At the PBE0-D3(BJ)//ωB97X-D3(BJ) level, the fragmentation of gas-phase CF3CH=CHF into neutral CF3CHCH and the atomic fluorine anion upon electron capture (parent molecule: (E)-1,3,3,3-tetrafluoropropene) (remark: not checked against measurements) shows a thermochemical threshold energy at 0 K of 2.05 eV.